DFT results

Compound  Case  Functional  Minimum bond length from adsorbed-species cobalt to surface silicon [Å]  Minimum Co-Co bond length between adsorbate and surface [Å]  Minimum bond length from adsorbed-species chlorine to surface silicon [Å]  Co–Cl bond length in the adsorbate [Å]
CoCl2 adsorbate on Si-terminated CoSi2(111) bearing 10.8 H atoms nm⁻²  1.12 nm² cell  rev-vdW-DF2  2.28  2.56  2.21  2.43